Computed values

compound & space group & method & mean interatomic distance between silicon and its 10 nearest neighbouring atoms [angstrom] \\
\hline
AlMo4Si3Ge4 & Imm2 & r²SCAN & 2.676 \\